formula	space group	case	method	remark	result
Lu2Ni2O7	Fd-3m	-	PET-OMAD-S (machine-learned potential)	-	Hill shear modulus 102.6 GPa; VRH-averaged elastic modulus E 272.2 GPa; elastic constant C11 403.6 GPa; elastic constant C12 191.4 GPa; elastic constant C44 100.3 GPa; Poisson's ratio (Hill) 0.327
Au2 Se1	No. 164	-	PBEsol	-	K0 117 GPa
CrSbF6	R-3	on the lattice of MoSbF6	r2SCAN	-	mean nearest-neighbor separation 1.964 angstrom; ⟨dNN⟩ (Cr site, 6-fold coordination) 1.930 angstrom
Cr4Sn	I4/m	-	PBEsol	-	mean density of states in a window of roughly ±0.2 eV centred on EF 0.543 states/eV per atom; Hill shear modulus 108.9 GPa; VRH-averaged elastic modulus E 281.4 GPa; elastic constant C11 371.2 GPa; elastic constant C12 139.3 GPa; elastic constant C13 157.3 GPa
AuCl3	P21/c	-1% biaxial strain in the (001) plane	rev-vdW-DF2	-	reciprocal of the direction-averaged inverse hole effective mass 1.726 mₑ; E_strain 0.440 meV atom⁻¹; average in-plane stress (tensile positive) -0.162 GPa
C8H9NSe	No. 2	-	DD-RSH-CAM	-	calculated bandgap 4.2 eV
F2 O1 Sb2 Sr2 Ti2	No. 139	+2.25% biaxial strain in the (001) plane, other dimensions held	PET-OMat-S (machine-learned potential)	-	E_strain 11.66 meV atom⁻¹; average in-plane stress (tensile positive) 3.810 GPa
Fe6Pt5Ni	Immm	-1% biaxial strain in the (100) plane	PBEsol	-	d_max from Pt to its first coordination shell 2.701 angstrom; strain perpendicular to the (100) plane 1.166 %
Fe1 H6 Na1 Rb2	No. 164	-	BEEF-vdW	-	ΔEf -0.1 eV atom⁻¹
L21 TiCu2Al	-	-	LDA	-	mean density of states in a window of roughly ±0.2 eV centred on EF 0.417 states/eV per atom; Fermi velocity averaged over the Fermi surface 4.975 10⁵ m/s; Hill shear modulus 67.67 GPa; VRH-averaged elastic modulus E 178.4 GPa; elastic constant C11 204.1 GPa; elastic constant C12 143.8 GPa
scheelite LuNbO4	-	+0.8% biaxial strain in the (001) plane	HSE06	doubtful	reciprocal of the direction-averaged inverse hole effective mass 2.066 mₑ
alpha-Li3Sb	-	+3.6% biaxial strain in the (0001) plane	PBEsol	-	E_strain 12.29 meV atom⁻¹; average in-plane stress (tensile positive) 2.790 GPa
LaPtSbO6	P-31m	-	r²SCAN+rVV10	doubtful: it includes the strain energy of another functional's geometry	E − E(P312 ordering) 54.12 meV atom⁻¹
Al2 Ga1 Sb3	No. 156	-	PBEsol	-	calculated density 4.650 g/cm3; mean nearest-neighbor separation 2.659 angstrom; cell length a 4.350 angstrom; c lattice constant 10.65 angstrom; ⟨dNN⟩ (Sb site, 4-fold coordination) 2.664 angstrom
S2 Se2 Sn1 Zr1	No. 12	-	r²SCAN+D3(BJ)	-	calculated bandgap 0.0 eV
Mg2 Rb4 Si1 Sn1	No. 38	on the lattice of Cs4Mg2SnSi	PET-OMat-S (machine-learned potential)	-	K0 7 GPa
Cu3 Ni2	No. 71	+2% biaxial strain in the (100) plane, other dimensions held	HISS	doubtful: the cells may be in different spin or electronic states, so their differences needn't come from the stated change	mean density of states in a window of roughly ±0.2 eV centred on EF 0.241 states/eV per atom; spin polarization around the Fermi energy -13.98 %; maximum atom-resolved spin moment 0.986 μB; E_strain 44.39 meV atom⁻¹
zircon-type ScVO4	No. 141	-	r2SCAN	-	strong-absorption onset (α = 10 μm⁻¹) 3.876 eV; reflectance R at λ = 589 nm 16.90 %; 589 nm refractive index 2.396; k (589 nm) 0.000; 193 nm refractive index 2.472; k (193 nm) 1.339
Mo2 Ti1	No. 227	-	PBEsol	-	cell length a 7.340 angstrom; calculated density 8.053 g/cm3; mean nearest-neighbor separation 2.744 angstrom
Al2 Se3	No. 109	-	BLYP	-	reciprocal of the direction-averaged inverse hole effective mass 0.612 mₑ
Cs1 S8 Y5	No. 12	-2.4% biaxial strain in the (001) plane	PBEsol	-	E_strain 9.976 meV atom⁻¹; average in-plane stress (tensile positive) -2.525 GPa
Al1 Ir1 Mg1 Ti1	No. 216	-	HSE06	-	calculated bandgap 1.7 eV
In1 Ir1 O6 Sr2	No. 12	-	r2SCAN	-	ΔEf -2.1 eV atom⁻¹
C2 Si9 Sn1	No. 156	-	LDA	doubtful: it includes the strain energy of another functional's geometry	ΔEf 0.7 eV atom⁻¹
Cd1 Mg2 O4 Zn1	No. 1	P1 order	vdW-DF2	-	ΔEf -2.2 eV atom⁻¹
As2 Ba1 Sb1	No. 12	at 2 GPa	SG4	-	mean density of states in a window of roughly ±0.2 eV centred on EF 0.169 states/eV per atom
Co3 Ir1 Pt1	No. 160	-	SevenNet-l3i5 (machine-learned potential)	-	K0 241 GPa
γ-TaNO	-	+1.5% shear strain between [100] and [010]	PBEsol	-	me* 1.17 mₑ
Ca2 Co4 Si3 Ta1	No. 115	on the lattice of Ca2TaIr4Si3	HSE06	-	calculated bandgap 0.0 eV
Ag1 Ir2 Ru4	No. 44	-	r2SCAN	-	mean density of states in a window of roughly ±0.2 eV centred on EF 0.963 states/eV per atom
O6 Pb1 Sn1 Ti2	No. 38	-0.5% uniaxial strain along [100]	PBEsol	-	volume 13 Å3/atom
Co5 Pd3	No. 160	spins ferromagnetic	r2SCAN	-	volume 13 Å3/atom